When a Si atom (bonded to 1 O at 1.68 Å and 3 Si at 2.33 to 2.58 Å; 1.4 Å from the defect's centre; 0.7 Å into the Si from the interface) at an O vacancy (charge 0; 0.3 Å into the Si from the interface) in a stack of SiO2-covered Si(001) is calculated with HSE (remark: one small model of the interface), the silicon partial atomic charge (IAO scheme, ground state) is 0.55 e.
When a Si atom (bonded to 3 C at 1.84 to 1.86 Å; 2.1 Å from the defect's centre; 5.8 Å into the 4H-SiC from the interface at the Si face (0001) of 4H-SiC) at a C vacancy with 3 N in place of 3 Si beside it (charge +2; spin moment 1 μB; 3.7 Å into the 4H-SiC from the interface at the Si face (0001) of 4H-SiC) in a stack of SiO2 on the {0001} faces of 4H-SiC is calculated with HSE (remark: one small model of the interface; includes a wider rearrangement of the stack; atoms move off their sites), the silicon partial atomic charge (IAO scheme, ground state) is 0.91 e.
We ran HSE on a Si atom (bonded to 3 N at 1.81 to 1.83 Å and 1 Si at 2.44 Å; 1.8 Å from the defect's centre; 1.2 Å into the amorphous Si3N4 from the interface at the N face (000-1) of Al0.25Ga0.75N) at an N vacancy (charge -1; 1.8 Å into the amorphous Si3N4 from the interface at the N face (000-1) of Al0.25Ga0.75N) in a stack of Si3N4 on polar-face Al0.25Ga0.75N (remark: one small model of the interface) and found that its silicon partial atomic charge (IAO scheme, ground state) is 0.97 e.
We ran HSE on a Si atom (bonded to 3 Si at 2.35 to 2.38 Å; 0.0 Å from the defect's centre; 0.4 Å into the Si from the Si/SiO2 interface at the channel's upper face) at a Si dangling bond (backed by three Si) (charge -1; 0.4 Å into the Si from the Si/SiO2 interface at the channel's upper face) in a stack of HfO2/SiO2 on Si(001) (model 2) (remark: one small model of the interface) and found that its silicon partial atomic charge (IAO scheme, ground state) is -0.32 e.